## HgZnSSe in P63mc
GGA-PBEsol results
elastic stiffness c33: 108.8 GPa
elastic stiffness c44: 18.58 GPa
νH: 0.349
longitudinal sound speed in the polycrystalline material: 3.706 km/s
S-wave velocity of the polycrystalline material: 1.786 km/s
θD from elastic constants: 207.6 K

## hexagonal BaSe in P63/mmc, hexagonal
HSE06 hybrid DFT results
elastic stiffness c33: 87.73 GPa
elastic stiffness c44: 21.19 GPa
νH: 0.267
longitudinal sound speed in the polycrystalline material: 3.574 km/s
S-wave velocity of the polycrystalline material: 2.016 km/s
θD from elastic constants: 202.2 K

## rhombohedral Mg2GaBiO6 in R3, rhombohedral
r2SCAN meta-GGA results
elastic stiffness c33: 269.4 GPa
elastic stiffness c44: 84.60 GPa
νH: 0.277
longitudinal sound speed in the polycrystalline material: 6.600 km/s
S-wave velocity of the polycrystalline material: 3.667 km/s
θD from elastic constants: 547.7 K

## rhombohedral Ni2CuSn4 in R-3m, rhombohedral
GGA-PBEsol results
elastic stiffness c33: 168.4 GPa
elastic stiffness c44: 56.10 GPa
νH: 0.302
longitudinal sound speed in the polycrystalline material: 4.406 km/s
S-wave velocity of the polycrystalline material: 2.348 km/s
θD from elastic constants: 296.0 K

## tetragonal HfTaAg in P4/nmm, tetragonal
GGA-PBEsol results
elastic stiffness c33: 205.8 GPa
elastic stiffness c44: 81.81 GPa
νH: 0.319
longitudinal sound speed in the polycrystalline material: 4.075 km/s
S-wave velocity of the polycrystalline material: 2.103 km/s
θD from elastic constants: 265.7 K

## CdCl2 in R-3m
optB88-vdW results
elastic stiffness c33: 26.53 GPa
elastic stiffness c44: 7.08 GPa
νH: 0.304

## tetragonal SnSi7 in P-4m2, tetragonal, cell parameters taken from GeSi7
r2SCAN meta-GGA results
elastic stiffness c33: 173.3 GPa
elastic stiffness c44: 73.93 GPa
νH: 0.269
longitudinal sound speed in the polycrystalline material: 7.799 km/s
S-wave velocity of the polycrystalline material: 4.383 km/s
θD from elastic constants: 531.4 K

## rhombohedral Ca2Au3Ga in R-3m, rhombohedral, cell parameters taken from Ca2Pd3Ga
HSE06 hybrid DFT results
elastic stiffness c33: 206.2 GPa
elastic stiffness c44: 32.97 GPa
νH: 0.362
longitudinal sound speed in the polycrystalline material: 3.976 km/s
S-wave velocity of the polycrystalline material: 1.848 km/s
θD from elastic constants: 232.0 K

## rhombohedral CdZn3O4 in R-3m, rhombohedral
GGA-PBEsol results
elastic stiffness c33: 278.3 GPa
elastic stiffness c44: 58.06 GPa
optical transition energy (median): 6.385 eV
νH: 0.345
longitudinal sound speed in the polycrystalline material: 5.893 km/s
S-wave velocity of the polycrystalline material: 2.864 km/s

## trigonal RaMnTeO6 in P312, trigonal
GGA-PBEsol results
elastic stiffness c33: 127.3 GPa
elastic stiffness c44: 36.80 GPa
maximum local spin moment: 2.675 μ_B
magnetocrystalline anisotropy energy (MAE, easy axis positive): -0.006 meV/atom
uniaxial magnetocrystalline anisotropy constant Ku (positive for easy axis): -0.063 MJ/m³
orbital magnetic moment μL of the most magnetic species: -0.025 μ_B

## hexagonal Ga2CuAgO4 in P-6m2, hexagonal
HSE06 hybrid DFT results
elastic stiffness c33: 469.2 GPa
elastic stiffness c44: 19.29 GPa
νH: 0.350

## FrCrSe2 in R-3m
HSE06 hybrid DFT results
elastic stiffness c33: 91.03 GPa
elastic stiffness c44: 26.66 GPa
maximum local spin moment: 3.266 μ_B
νH: 0.235
longitudinal sound speed in the polycrystalline material: 3.548 km/s
S-wave velocity of the polycrystalline material: 2.087 km/s